Computed values

transition-state theory on rev-vdW-DF2//r²SCAN+rVV10 run on bare Ru(0001) surface, reaction [C6H13S]* + HfCl4 → Cl* + [C6H13S]HfCl3 at a full inhibitor layer of hexanethiol (bound by HexSH → C6H13S* + ½ H2; 5.7 per nm²), 1.57 nm² cell, gas at 10 Pa (remark: not checked against measurements; from a constrained structure, not a true saddle; the top may be a constrained point on the way into the layer; with estimated vibrations) finished: Arrhenius Ea of the reaction from the adsorbed state at 250 °C = 3.02 eV, log10 k_fwd (k_fwd in s⁻¹, adsorbed reactant) at 250 °C = -17.0, base-10 logarithm of the reactive sticking coefficient, 250 °C = -32.1
RPBE run on Si replacing Ni at the coincidence interface of NiAl(110) with O-terminated α-quartz SiO2(0001), one solute atom per 1.74 nm², matched at 15:8 surface cells, rotated by 30°, SiO2 strained by 2.9% and 0.8% (remark: the same calculation in r2SCAN missed its lab check; an idealized interface, with no sites tried inside the SiO2; the partner has distorted; the conductor would break within itself first; the fracture surfaces are metastable; the bare oxygen-rich face may have a lower form) finished: change in Griffith work of interfacial separation per solute atom (Rice-Wang, negative if embrittling), solute on the NiAl fracture surface = 0.04 eV
HSE06 hybrid DFT run on nitrogen incorporated in place of oxygen in an amorphous In-Ga-O network (In-to-Ga ratio of 3 to 1), at an O site originally bonded to Ga at 1.97 Å, In at 2.12 Å, In at 2.19 Å, In at 2.32 Å (remark: a learned potential made the glass; not checked against measurements, and a related check on crystals missed; one site in one model) finished: O vacancy filling energy relative to ½N2 (q = +2 empty, q = -1 filled, EF at the CBM, negative if exothermic) = 2.39 eV
LC-ωPBE-D3(BJ)/SMD//B3LYP-D4 run on wet-etch step in which liquid water breaks the Si-C bond of Si(OH)3-CH2SiH3 (cluster model for SiC or SiCO), 3 further explicit waters, in pure water, associative path (remark: this method missed its lab check; in ωB97M-V/SMD it lies below a neighboring minimum, so is no barrier from that side) finished: Gibbs free energy of the first transition state (Si-O bond formation and 2 H transfers) relative to the separated reactants at 25 °C = 107.5 kJ mol⁻¹
r²SCAN+rVV10 on r²SCAN geometries run on bare W(100) surface, one impact of a neutral 25 eV He atom, incident along the normal, on a line that passes 1.08 Å from W at the top and 1.44 Å from W 1.5 Å below the top, slab at 0 K, at the moment of the greatest force on the projectile (remark: not checked against measurements; one trajectory, not a mean) finished: E_pot − E_pot(slab at rest, projectile at ∞) = 17.57 eV
HISS run on fluorine incorporated in place of oxygen in an amorphous In-Zn-O network (In-to-Zn ratio of 1 to 5), at an O site originally bonded to Zn at 1.94 Å, In at 2.09 Å, In at 2.25 Å (remark: a learned potential made the glass; not checked against measurements; one site in one model; may include the glass's own relaxation; includes a lasting rearrangement of the glass) finished: trap depth Ec − Et (−1/+1) = -0.97 eV
r²SCAN+rVV10 run on hydroxylated monoclinic HfO2(-111) with 2.3 terminal and 2.3 bridging OH/nm², reaction O-H* + SiH2(NEt2)2 → O-SiH2(NEt2)* + HNEt2 (first ligand exchange), 1.31 nm² cell (remark: the reference surface relaxed to a lower form) finished: ΔE_ZPE of the intrinsic activation barrier (adsorbed state → TS) = -0.11 eV, zero-point energy correction to the transition-state energy relative to the separated reactants = -0.08 eV, ZPE(adsorbed state before reaction) − ZPE(separated reactants) = 0.03 eV, ZPE correction to the reaction energy, separated reactants → separated products = 0.02 eV
r²SCAN+rVV10 run on clean Si(100)-p(2×2) with buckled dimers, C atom (in C5H7O; bonded to 3 H and C; one of 2 alike) of reacted acetylacetone (enol) (split into C5H7O (on Si) and OH (on Si)), coverage 0.85 per nm² (remark: other products may be lower) finished: smallest bond length d(C–H) = 1.09 Å, longest C–H bond = 1.10 Å, internuclear distance of the carbon-carbon bond = 1.50 Å, z coordinate relative to the highest non-hydrogen atom of the slab without adsorbate = 2.2 Å